Simulation summary

When IrCo2Ag (110) (space group Pmmm, no. 47) (film 6.4 angstroms in thickness) is calculated with PBEsol, the average nearest-neighbor distance ⟨dNN⟩ is 2.505 angstrom, the geometric slab thickness excluding atomic radii is 4.648 angstrom and the separation of the closest pair of atoms is 2.381 angstrom.

When the (100) surface of TaPO5 (space group P4/nmm) (12.9 Å film) is calculated with PBEsol, the average nearest-neighbor distance ⟨dNN⟩ is 1.632 angstrom, the geometric slab thickness excluding atomic radii is 12.55 angstrom and the separation of the closest pair of atoms is 1.469 angstrom.